Hf4AuGeC2 in P-6m2, No. 187, (0001) biaxial strain, ε = +1.5% | r2SCAN+SOC | density of states N(E) averaged over approximately EF ± 0.2 eV: 0.419 states/eV per atom | ΔE vs. the undeformed cell: 6.831 meV per atom | mean in-plane stress (negative in compression): 4.424 GPa
CoPd2Zn in P4mm, No. 99 | PBEsol | density of states N(E) averaged over approximately EF ± 0.2 eV: 0.800 states/eV per atom | mean carrier speed at the Fermi energy: 3.119 10⁵ m/s | degree of spin polarisation around EF: -53.16 % | largest on-site spin moment: 1.589 μB | magnetocrystalline anisotropy energy (positive for an easy axis): 0.091 meV per atom | magnetocrystalline anisotropy energy density (positive for an easy axis): 1.115 MJ/m³
MgAlBr6 in Fm-3m, No. 225 | rSCAN | density of states N(E) averaged over approximately EF ± 0.2 eV: 0.733 states/eV per atom
ZrCo4Cu in F-43m, spins parallel | HSE12s | density of states N(E) averaged over approximately EF ± 0.2 eV: 0.299 states/eV per atom | degree of spin polarisation around EF: 16.68 % | largest on-site spin moment: 2.061 μB
Sr5Ag in P4/mmm, No. 123, +2% biaxial strain in (100), no Poisson relaxation | TM | density of states N(E) averaged over approximately EF ± 0.2 eV: 1.239 states/eV per atom
ZrRuIr2 in P4/mmm, No. 123 | optB88-vdW | density of states N(E) averaged over approximately EF ± 0.2 eV: 1.082 states/eV per atom | mean carrier speed at the Fermi energy: 4.212 10⁵ m/s | isotropic shear modulus μ (Hill approximation): 122.2 GPa | polycrystalline Young's modulus (Hill): 317.5 GPa | C11: 355.1 GPa | C12: 219.7 GPa
SnPTe3 in P2_1/m, No. 11 | TPSS | density of states N(E) averaged over approximately EF ± 0.2 eV: 0.397 states/eV per atom
Ta3W2Mo3 in Immm, No. 71, +1.6% [010] uniaxial strain | OFR2 | density of states N(E) averaged over approximately EF ± 0.2 eV: 0.477 states/eV per atom
Ag2HgPbS2Te2 in C2, No. 5, +2% [010] uniaxial strain | OFR2 | density of states N(E) averaged over approximately EF ± 0.2 eV: 0.223 states/eV per atom
MoPdGe2Si2 in R-3m | r²SCAN | density of states N(E) averaged over approximately EF ± 0.2 eV: 0.508 states/eV per atom
AgGaSe2 in R-3m | PBEsol | density of states N(E) averaged over approximately EF ± 0.2 eV: 0.055 states/eV per atom | C11: 76.84 GPa | C12: 30.62 GPa | C13: 35.11 GPa | C33: 219.7 GPa | C44: 0.40 GPa
HfFe2Al in Fm-3m, +2% uniaxial strain along [110] | LDA | density of states N(E) averaged over approximately EF ± 0.2 eV: 1.169 states/eV per atom | mean carrier speed at the Fermi energy: 2.044 10⁵ m/s
CaCuO2 in P4/mmm, No. 123, +3.6% [001]/[100] shear strain | WC | density of states N(E) averaged over approximately EF ± 0.2 eV: 0.176 states/eV per atom | mean carrier speed at the Fermi energy: 6.686 10⁵ m/s | ΔE vs. the undeformed cell: 1.845 meV per atom | τ: 1.417 GPa
Ni2AgCuAl6 in P3m1, No. 156 | rSCAN | density of states N(E) averaged over approximately EF ± 0.2 eV: 0.189 states/eV per atom
SbSO in I4/mmm, No. 139 | LDA | density of states N(E) averaged over approximately EF ± 0.2 eV: 0.106 states/eV per atom
La4Ge2SSe in Cmmm, No. 65, under 1 GPa | HSE06 | density of states N(E) averaged over approximately EF ± 0.2 eV: 0.170 states/eV per atom